Simulation summary

Calculations on Al3BN3Sb in P3m1, No. 156 with OFR2 yield a heat of formation of -0.72 eV per atom.
Calculations on Ni2PdPtSi2 in P4mm, No. 99 with MACE-MPA-0 (machine-learned potential) yield a heat of formation of -0.64 eV per atom.
With DFT-PBEsol, we obtain for InIr3 in I4/mmm, No. 139 a density of electronic states g(E) within roughly 0.2 eV on either side of the Fermi level of 0.624 states/eV per atom, an average Fermi velocity of 2.634 10⁵ m/s, a G_VRH of 126.6 GPa, an aggregate Young's modulus Y (VRH) of 330.3 GPa, an elastic stiffness constant C11 of 409.4 GPa and an elastic stiffness constant C12 of 216.1 GPa.
With vdW-DF-C09, we obtain for InCu2LaO4 in P-3m1, No. 164 (biaxially strained by +3% in the (0001) plane) (remark: doubtful: the gap is so narrow that the bands may be crossed or inverted) a computed energy band gap of 0.03 eV.
Calculations on MgNb2Ti in P4/mmm (on the lattice of MgZr2Ti) with DFT-PBEsol (remark: without LO-TO splitting) yield a top zone-centre optical mode of 247 cm⁻¹.
With DFT-HSE06, we obtain for PtAg3 in Pm-3m (-1% uniaxial strain along [001]) a lowest zone-centre optic mode frequency (negative when imaginary) of 108.8 cm⁻¹.
Calculations on CdZnPtRh in Pmmm, No. 47 with PET-MAD-S 1.6 (machine-learned potential) yield a bulk modulus B_0 of 161 GPa.
Calculations on Au2ScYGe2 in P3m1, No. 156 with DFT-PBEsol yield a heat of formation of -0.85 eV per atom.
Calculations on ZnCu2I4 in P-42m, No. 111 with DFT (LDA) yield a hole effective mass m_h* harmonically averaged over directions of 0.487 m_0, a G_VRH of 15.64 GPa, an aggregate Young's modulus Y (VRH) of 40.58 GPa, an elastic stiffness constant C11 of 46.51 GPa, an elastic stiffness constant C12 of 26.20 GPa and an elastic stiffness constant C13 of 27.51 GPa.
Calculations on GaIn2N2As in P3m1, No. 156 (+4.5% shear, axes [1-100] and [11-20]) with SCAN yield a density of electronic states g(E) within roughly 0.2 eV on either side of the Fermi level of 0.075 states/eV per atom.
Calculations on AlTaZr in Imma, No. 74 with PET-OMAD-S (machine-learned potential) yield a bulk modulus B_0 of 131 GPa.
With PET-OMAD-S (machine-learned potential), we obtain for Li3Zn in Pm-3m, No. 221 (remark: without LO-TO splitting) a top zone-centre optical mode of 400 cm⁻¹.
With LAK, we obtain for Zn2SrP4 in I4/mmm, No. 139 a computed energy band gap of 0.00 eV.
With DFT-HSE06, we obtain for BiTiS2 in P-6m2, No. 187 (+5.4% shear, axes [11-20] and [0001]) a magnetic moment of 0.23 Bohr magnetons per atom.
With HSE06+D3(BJ), we obtain for SnTiS3Se in Pm, No. 6 (4 GPa) a volume per atom of 19.2 Å³/atom.
Calculations on Ta3NbVN5 in P3m1 with DFT-PBEsol yield a lowest zone-centre optic mode frequency (negative when imaginary) of 89.05 cm⁻¹.
With DFT-PBEsol, we obtain for Si2CGe in P-4m2 a volume per atom of 15.0 Å³/atom.
With DFT (LDA), we obtain for HfLi2 in P6/mmm a heat of formation of 0.36 eV per atom.
With r2SCAN+rVV10, we obtain for GeAs4STe6 in P-3m1, No. 164 a hole effective mass m_h* harmonically averaged over directions of 0.236 m_0.
Calculations on BeS in P4/nmm, No. 129 with r2SCAN+D3(BJ) (remark: doubtful: two programs disagree under rev-vdW-DF2) yield a computed energy band gap of 3.73 eV. When BeS (F-43m) is measured, the band gap is 5.5 eV.
Calculations on InCdCrF6 in P312, No. 149 with SevenNet-l3i5 (machine-learned potential) (remark: without LO-TO splitting) yield a top zone-centre optical mode of 472 cm⁻¹.
Calculations on Sr5BaSPo3Te2 in Cm, No. 8 with PET-MAD-S 1.6 (machine-learned potential) yield a G_VRH of 21.16 GPa, an aggregate Young's modulus Y (VRH) of 52.88 GPa, a ν (Hill average) of 0.249, a longitudinal acoustic velocity (polycrystalline average) of 3.400 km/s, a polycrystalline transverse sound velocity of 1.965 km/s and a Θ_D (elastic) of 193.8 K.
With MACE-MPA-0 (machine-learned potential), we obtain for Sr2SnO3Se in Ama2 a volume per atom of 21.1 Å³/atom.
With HSE06+BSE, we obtain for orthorhombic tridymite (SiO2) in C2221, No. 20 (3 GPa) an E_b^exc of the direct-exciton ground state of 1.322 eV and a refractive index at 589 nm including excitonic effects of 1.604. Experiment gives SiO2 (amorphous) at ambient pressure a refractive index of 1.46 (glass). Experiment gives SiO2 (α-quartz, P3121) at ambient pressure an exciton binding energy of 0.6 eV (single crystal, approximate, absorption edge minus first exciton peak).